We ran HSE06 on a chromium-on-silicon substitution in 3C-silicon carbide (3C polytype, charge +1, spin 1/2, about D2d symmetry, nucleus: C with 4 Si at 1.88 to 1.89 Å, 3.62 Å from the atom with the most spin, mean of 8 alike) and found that its ¹³C hyperfine tensor eigenvalue with the smallest absolute value is 0.03 MHz, its A(¹³C) principal value (second largest in magnitude) is 0.17 MHz, its ¹³C hyperfine tensor eigenvalue with the largest absolute value is 1.61 MHz and its core contribution to A_iso(¹³C) is 0.07 MHz.
When lithium on a lattice site in cubic diamond (carbon) (charge -2, spin 1/2, about C3v symmetry, nucleus: C with 4 C at 1.53 to 1.55 Å, 5.19 Å from the atom with the most spin, mean of 3 alike) is calculated with HSE06, the ¹³C hyperfine tensor eigenvalue with the smallest absolute value is 5.84 MHz, the A(¹³C) principal value (second largest in magnitude) is 5.98 MHz, the ¹³C hyperfine tensor eigenvalue with the largest absolute value is 9.09 MHz and the core contribution to A_iso(¹³C) is -0.82 MHz.